DFT results

Crystal	Symmetry	System	Theory	Remark	Result	experiment
LaIr2B2C	I4/mmm	(100) surface, 9.6 Å film	GGA-PBEsol	-	surface energy 2.24 J/m2	-
strontium orthostannate (Sr2SnO4)	Cmce, #64	Cu_Sn, 1 out of 4	vdW-DF-C09	-	net spin moment of the cell 1 μB; largest spin moment on one atom 0.383 μB	-
Zr2AgAl2	P4/mbm	(100) surface, 9.9 Å film	HISS	doubtful: it includes the strain energy of another functional's geometry	surface energy 2.00 J/m2	-
CuO	P4/nmm	-	rev-vdW-DF2	-	density of states within about 0.4 eV of the Fermi level 0.499 states/eV per atom	-
alpha-cristobalite silicon dioxide	-	Cd_Si, 1 out of 8	DFT-LDA	-	theoretical widest gap near the Fermi level 4.431 eV; theoretical gap between filled and empty levels 0.105 eV	undoped SiO2 (phase not stated): band gap 9.0 eV (indirect)
Cr3Mn3O8	C2/m, #12	neutral V_Cr (site 2 of 2), 28-atom supercell, elemental reference states	HSE06 hybrid DFT	not the ground state	formation energy 7.08 eV	-
ScTi2Pt9	P4/mmm, #123	neutral H_i, supercell size: 24 atoms	r2SCAN meta-GGA	-	largest shift of a host atom 0.061 Å	-
Ga5AlP3As3	P3m1	neutral As vacancy (site 2 of 3), 36-atom cell	GGA-PBEsol	doubtful	net spin moment of the cell 0.500 μB; largest spin moment on one atom 0.051 μB	-
AmSb	R-3m	Zr substituting for Am, 1 in 14	GGA-PBEsol	doubtful	density of states within about 0.4 eV of the Fermi level 2.134 states/eV per atom	-
Sr2Zn3Ga4Ge	P-4m2, #115	-	HSE06 hybrid DFT	-	density of states within about 0.4 eV of the Fermi level 0.283 states/eV per atom	-
Au3In3BiSb2	P3m1, #156	Pt_Au (next to 4 In and 4 Sb), 1 out of 12	r2SCAN meta-GGA	-	lattice constant a 4.639 Å; lattice constant c 12.25 Å; mean distance from the doped site to its 8 nearest neighbours 2.835 Å; change in volume per atom -0.876 %	-
NaAlSe2	I4/mcm	(100) surface, 15.1 Å film	r2SCAN+D3(BJ)-ATM	-	surface energy 0.29 J/m2	-
AcPtI	-	two-dimensional structure	HSE12	-	ionization energy 5.04 eV	-
SrFeB	P4/nmm, #129	(1 0 0) surface plane, 9.2 Å thick	GGA-PBEsol	-	theoretical band gap 0.00 eV	-
Pd3Pb2Se2	R-3m, #166	neutral Pb_i, supercell size: 28 atoms	MS-B86bl	-	density of states within about 0.4 eV of the Fermi level 0.301 states/eV per atom	-
In2Ga2AlP4Sb	Pm	-	MS0	doubtful: it includes the strain energy of another functional's geometry	formation energy -0.31 eV/atom	-